Computed values

Task: estimate the PBEsol result for Li diffusion along the coincidence-site-lattice interface between Rh(111) and Al-terminated α-Al2O3(0001) (matched at 3:1 surface cells, rotated by 30°, Al2O3 strained by -2.2% and -2.2%) (remark: the same calculation in r2SCAN missed its lab check; an idealized interface; the cell's two interfaces act on each other across the thin layer).
Answer: relative stability of substitutional Li (energy above the lowest-energy Li state there) 0.19 eV, energy difference between the substitutional Li–vacancy pair on Rh sites and the most stable state of Li there 0.59 eV and ΔE of the Li interstitial or interstitialcy vs. the most stable Li configuration there 0.00 eV